First-principles data

| Formula | Space group | Method | Calculated VBM–CBM gap [eV] |
|---|---|---|---|
| Co3Ni | P-6m2 | DFT-LDA | 0.00 |